[r2SCAN+rVV10] Ba2SeS in R-3m: field gradient Vzz (S) = -0.29 ×10²¹ V/m², field gradient's asymmetry (S) = 0.00, quadrupole coupling size (S) = 0.484 MHz, highest NQR line (S) = 0.242 MHz
[r²SCAN] Rb3NpO4(OH)2·H2O in P21/c: field gradient Vzz (Np) = -68.4 ×10²¹ V/m², field gradient's asymmetry (Np) = 0.09
[r²SCAN] Nb6VPt in Pm-3: field gradient Vzz (Nb) = 11.2 ×10²¹ V/m², field gradient's asymmetry (Nb) = 0.09, quadrupole coupling size (Nb) = 86.8 MHz, highest NQR line (Nb) = 14.5 MHz, field gradient Vzz (V) = 0.00 ×10²¹ V/m², field gradient Vzz (Pt) = 0.00 ×10²¹ V/m²
[r2SCAN+U] Na2CuNiF6 in P21/c: field gradient Vzz (Na) = 0.69 ×10²¹ V/m², field gradient's asymmetry (Na) = 0.85, quadrupole coupling size (Na) = 1.73 MHz, highest NQR line (Na) = 0.963 MHz, field gradient Vzz (Cu) = -26.1 ×10²¹ V/m², field gradient's asymmetry (Cu) = 0.19